Compound  Space group  System  Method  Impurity donor depth below the bottom of the conduction band with the HSE06 hybrid functional [eV]  Defect acceptor charge transition level (CTL) relative to E_V from the HSE06 hybrid functional [eV]  HSE06 energy separation between the deepest defect level and the nearest band edge [eV]
tetragonal hafnium germanate  I41/a, no. 88  antimony replacing germanium (Sb_Ge)  the study of a defect in HSE06 (on r²SCAN's structures)  1.97  4.25  1.97